First-principles data

Ca2NiZn2 (C2/m); r²SCAN; electric field gradient Vzz at Ni: -1.15 ×10²¹ V/m²; Ni quadrupolar asymmetry parameter ηQ: 0.12; magnitude of e²qQ/h at the Ni site: 4.49 MHz; maximum nickel nuclear quadrupole resonance (NQR) frequency: 2.25 MHz
K4MnNp3Te8 (R-3m); r2SCAN+rVV10; electric field gradient Vzz at Mn: 0.15 ×10²¹ V/m²; Mn quadrupolar asymmetry parameter ηQ: 0.00; magnitude of e²qQ/h at the Mn site: 1.23 MHz; maximum manganese nuclear quadrupole resonance (NQR) frequency: 0.369 MHz
Rb3Ac3HfO8 (R-3m); r²SCAN; electric field gradient Vzz at Hf: 17.8 ×10²¹ V/m²; Hf quadrupolar asymmetry parameter ηQ: 0.00; magnitude of e²qQ/h at the Hf site: 1454 MHz; maximum hafnium nuclear quadrupole resonance (NQR) frequency: 312 MHz
BaMgSbF (P4/nmm); r2SCAN+rVV10; electric field gradient Vzz at Ba: 7.10 ×10²¹ V/m²; Ba quadrupolar asymmetry parameter ηQ: 0.00; magnitude of e²qQ/h at the Ba site: 40.5 MHz; maximum barium nuclear quadrupole resonance (NQR) frequency: 20.3 MHz; electric field gradient Vzz at Mg: 0.054 ×10²¹ V/m²; Mg quadrupolar asymmetry parameter ηQ: 0.00
monoclinic Ni3SiS4 (C2); r²SCAN; electric field gradient Vzz at Si: -0.18 ×10²¹ V/m²; Si quadrupolar asymmetry parameter ηQ: 0.27
RhBrCl2 (C2/m); r2SCAN+rVV10; electric field gradient Vzz at Rh: 1.01 ×10²¹ V/m²; Rh quadrupolar asymmetry parameter ηQ: 0.34; electric field gradient Vzz at Br: -47.0 ×10²¹ V/m²; Br quadrupolar asymmetry parameter ηQ: 0.22; magnitude of e²qQ/h at the Br site: 351 MHz; maximum bromine nuclear quadrupole resonance (NQR) frequency: 177 MHz
monoclinic KSb(SO4)2 (P2_1/c); r²SCAN; electric field gradient Vzz at K: -1.34 ×10²¹ V/m²; K quadrupolar asymmetry parameter ηQ: 0.76; magnitude of e²qQ/h at the K site: 1.95 MHz; maximum potassium nuclear quadrupole resonance (NQR) frequency: 1.07 MHz; electric field gradient Vzz at Sb: -29.5 ×10²¹ V/m²; Sb quadrupolar asymmetry parameter ηQ: 0.08
monoclinic Rb2NaBAs2 (C2/m); r2SCAN+rVV10; electric field gradient Vzz at Na: 0.54 ×10²¹ V/m²; Na quadrupolar asymmetry parameter ηQ: 0.65; magnitude of e²qQ/h at the Na site: 1.36 MHz; maximum sodium nuclear quadrupole resonance (NQR) frequency: 0.727 MHz